Simulation summary

When the band of the antisymmetric Ge-H stretch of GeH3 bonded to Si (4 modes per cell) at the reacting site after the step Ge2H6(g) → GeH3* + GeH3* (at the two atoms of one dimer (bare Si and bare Si)) on otherwise hydrogen-saturated 2×1 silicon (001) surface (2.4 nm² surface cell) is calculated with r²SCAN+rVV10 (remark: the product may have lower forms), the mean length of the stretching bonds is 1.530 Å and the Cartesian force constant between the bond's two atoms (along the bond) is 15.6 eV/Å².